Simulation summary

Task: estimate the r2SCAN with HSE06 band edges result for a substitutional lead impurity at the silicon site in β-trisilicon tetranitride (P6₃/m) (μ_i = μ_i(pure element) for every species) (remark: not converged with the cell's size; not checked against measurements).
Answer: defect formation energy at mid-gap 7.17 eV and energetically most favorable charge state, Fermi level halfway between VBM and CBM 0.00 e

Task: estimate the r2SCAN+rVV10 result for ZrO₂ in the polar orthorhombic Pca2_1 structure with Gd replacing 6.25% and Ti replacing 3.12% of the cations, charge-balanced by vacancies on 1.56% of the O sites (unstressed, one Zr₂₉Gd₂TiO₆₃ SQS, uniform polarization inversion, polar → tetragonal → reversed polar) (remark: this method missed its lab check; real films switch at far lower fields).
Answer: theoretical intrinsic coercivity from the steepest slope of the polarization-reversal path, forward 6.6 MV/cm and intrinsic coercive field for backward switching, from the steepest slope of the energy path 6.3 MV/cm

Task: estimate the ωB97M-V/SMD//B3LYP-D4 with no outer waters result for [PbF(OH)(H₂O)₂]⁰(aq) (seesaw, S = 0).
Answer: Pb–F Wiberg BO 0.42, Pb–OH Wiberg bond index 0.56 and WBI for the Pb–O_water bond 0.17

Q: What does transition-state theory on optB88-vdW//r2SCAN+rVV10 give for the reaction Hf(NMe2)4 → C8H23HfN4* + H* (by C-H scission; Hf(NMe2)4 = tetrakis(dimethylamido)hafnium) at a full inhibitor layer of CF3COOH (bound by CF3COOH → C2O2F3* + ½ H2; 6.3 per nm²), less one molecule per cell, on bare Ru(0001) (1.57 nm² cell, gas at 10 Pa) (remark: not checked against measurements; with estimated vibrations)?
A: The log10 of the reverse rate constant in s⁻¹ at 250 °C is 1.1 and the log10 of the reactive sticking probability at 250 °C is -10.9.